DFT results

Formula  Space group  Case  experiment  Theory  Remark  Result
Sc6Ga2N  Fm-3m  (111) surface, 20.1 Å film  -  PBEsol  -  electron work function 3.83 eV
Sc4RhAu2Ag  R-3m  (10-10) surface, 5.4 Å film  -  SevenNet-l3i5 (machine-learned potential)  -  surface formation energy 0.88 J/m²
ordered Sn0.25Si1.25Ge0.5C  Pmm2, #25  As replacing C (As_C) (site 1 of 4), 1/16 substitution  -  PBEsol  -  DOS within ~0.4 eV of EF 0.152 states/eV per atom
melilite-type Sr2CuSi2O7  -  -  -  PBEsol  -  bulk modulus 93 GPa
Ta4MoSSe9  R3m  neutral S-on-Se antisite (site 2 of 9), 45-atom cell, from the pure elements  -  PET-OMat-S (machine-learned potential)  doubtful: it includes the strain energy of another functional's geometry  formation energy -0.44 eV
cubic BaZrO3  Pm-3m  As substituting for O, 1 in 24  undoped BaZrO3 (cubic perovskite, Pm-3m): band gap 5.33 eV  WC  -  calculated maximum gap around the Fermi energy 1.265 eV; calculated E_gap (HOMO-LUMO) 0.071 eV
Cs2TeCl4I2  I4/mmm, #139  neutral Cl vacancy (V_Cl), 36-atom supercell, elemental reference states  -  LDA  doubtful: it includes the strain energy of another functional's geometry  formation energy 2.26 eV
cesium hexafluorobromate  R-3m, #166  Te replacing Br (Te_Br), 1/4 substitution  -  r²SCAN  -  energy of substitution -6.34 eV
Ti2Bi  I4/mmm, #139  -  -  MS1  -  DOS within ~0.4 eV of EF 1.103 states/eV per atom
Ni3Sn-type Ti3In  -  Zr replacing In (Zr_In), 25% Zr-doped  -  HSE06  -  DOS within ~0.4 eV of EF 0.661 states/eV per atom
Pt2Co2SiGe  P4mm  Ga substituting for Si, 1 in 4  -  r²SCAN+rVV10  -  energy of substitution 0.57 eV
SnMoSe3Te  Pm, #6  two-dimensional structure, 2-layer stack  -  LDA  doubtful  electron work function 5.59 eV
Li2AlBS4  I-4, #82  Be replacing B (Be_B), 1/8 substitution  -  HSE06  doubtful: the moment doesn't fit the electron count, so bands are partly filled on this k-mesh  calculated maximum gap around the Fermi energy 3.850 eV; calculated E_gap (HOMO-LUMO) 0.000 eV; total magnetization of the cell 0.750 Bohr magnetons; highest spin magnetic moment among all atomic sites 0.071 Bohr magnetons
Zr2Pt3NiSi4  P-4m2, #115  neutral Ni vacancy (V_Ni), 40-atom supercell, elemental reference states  -  HSE06  doubtful: it includes the strain energy of another functional's geometry  formation energy 1.77 eV
CrRh3  I4/mmm, #139  (100) facet, d_slab = 5.6 Å  -  TASK  doubtful  electron work function 4.29 eV
Pt3S4Te2  C2/m, #12  neutral Te vacancy (V_Te), 27-atom supercell, elemental reference states  -  r²SCAN  doubtful: it includes the strain energy of another functional's geometry  formation energy 1.71 eV
La2YCu3O6  C2/m, #12  -  -  PBEsol  doubtful  effective mass of electrons 0.71 m0
zirconium(IV) nitride  R-3m, #166  -  -  r²SCAN  -  formation energy -1.76 eV atom⁻¹
SrHOCl  P6_3mc, #186  (11-20) facet, d_slab = 6.2 Å  -  r²SCAN  -  surface formation energy 0.51 J/m²
LiSb3O4Cl2  Amm2, #38  -  -  PBEsol  -  harmonic mean of the directional hole effective masses 0.834 m0; Voigt–Reuss–Hill shear modulus 27.06 GPa; E_VRH 69.86 GPa; νH 0.291; polycrystalline P-wave velocity 4.194 km/s
rhombohedral BaTiO3  R3m  Pt substituting for Ti, 1 in 9  -  r²SCAN+D3(BJ)-ATM  -  energy of substitution 8.43 eV
CsAu2P  Cmcm, #63  (010) facet, d_slab = 14.4 Å  -  r²SCAN  -  electron affinity χ 2.01 eV
ordered AlAs0.4Sb0.6  R3m, #160  (11-20) facet, d_slab = 6.3 Å  -  r²SCAN  -  ionization energy 5.28 eV
CdHgS2  P-4m2  -  -  r²SCAN+rVV10+SOC  doubtful: it includes the strain energy of another functional's geometry  formation energy -0.55 eV atom⁻¹
PuBr3-type neodymium bromide  -  two-dimensional structure, 2-layer stack  -  LDA  -  highest spin magnetic moment among all atomic sites 3.390 Bohr magnetons
LaBiTe  Pnma  (100) surface, 8.0 Å film  -  r²SCAN+SOC  -  electron work function 4.53 eV
CoAgAl2  I-4m2, #119  Cu replacing Co (Cu_Co), 1/9 substitution  -  LDA  -  DOS within ~0.4 eV of EF 0.396 states/eV per atom
LiHTe  Pmc2_1, #26  (110) facet, d_slab = 11.2 Å  -  PBEsol+D3(BJ)  -  ionization energy 4.97 eV
Ga2Si2O7  P21/c  Al substituting for Ga, 1 in 8  -  HSE06  -  calculated maximum gap around the Fermi energy 5.921 eV; calculated E_gap (HOMO-LUMO) 5.921 eV
Nb5Mo  P4/mmm, #123  (110) facet, d_slab = 9.2 Å  -  HISS  -  electron work function 4.69 eV
MgTi2Ga2  P4/mbm, #127  -  -  PET-MAD-S 1.6 (machine-learned potential)  without LO-TO splitting  highest Γ-point phonon frequency 295 1/cm
AlPSe3  R3, #146  two-dimensional structure, 1-layer  -  rVV10  -  formation energy -0.27 eV atom⁻¹